- AuPd3Sc4 [Pm]: PBEsol average volume per atom 18 Å³ per atom